## zinc-blende SiGe, +2% strain applied along the [001] axis
OFR2 results
direction-averaged hole mass m_h (harmonic mean): 0.158 m0
E_strained − E_unstrained: 2.858 meV per atom
stress along the uniaxial loading direction (positive for tension): 2.325 GPa